| formula | space group | method | remark | ΔH$_{mix}$ relative to HfB$_2$ (P6/mmm) and HfAl$_2$ (P6/mmm) [meV/atom] |
|---|---|---|---|---|
| rhombohedral Hf$_3$Al$_2$B$_4$ | R32, rhombohedral | RPA@r2SCAN | doubtful: the cell and its end members may not have kept one structure | 295.4 |
| rhombohedral Hf$_3$Al$_5$B | R32, rhombohedral | OFR2 | doubtful: the cell and its end members may not have kept one structure | 246.6 |